Calculated properties

According to rev-vdW-DF2, Ni-doped Cu(100) (one substitutional dopant, site 5.4 Å below the surface) has a height of the nickel atom over the uppermost atoms of the pristine surface of -5.37 Å, a Ni displacement from the ideal lattice site of 0.01 Å, a Ni–Cu NN distance of 2.54 Å, a QTAIM charge of Ni of -0.08 e and a max. host atom displacement of 0.02 Å.
According to rev-vdW-DF2, Ni in place of one Pd atom 1.9 Å below the Pd(100) surface has a height of the nickel atom over the uppermost atoms of the pristine surface of -1.96 Å, a Ni displacement from the ideal lattice site of 0.03 Å, a Ni–Pd NN distance of 2.70 Å, a QTAIM charge of Ni of 0.29 e and a max. host atom displacement of 0.07 Å.
According to rev-vdW-DF2, a substitutional Ni atom in the top layer of Rh(111) has a height of the nickel atom over the uppermost atoms of the pristine surface of -0.07 Å, a Ni displacement from the ideal lattice site of 0.07 Å, a Ni–Rh NN distance of 2.59 Å, a QTAIM charge of Ni of 0.13 e and a max. host atom displacement of 0.01 Å.
According to rev-vdW-DF2, Ni in place of one Ti atom 1.8 Å below the Si-terminated C54-TiSi2(111) surface (axes a < b < c) (remark: the clean surface is partly reconstructed) has a height of the nickel atom over the uppermost atoms of the pristine surface of -2.28 Å, a Ni displacement from the ideal lattice site of 0.52 Å, a Ni–Si NN distance of 2.34 Å, a QTAIM charge of Ni of -0.32 e and a max. host atom displacement of 0.27 Å.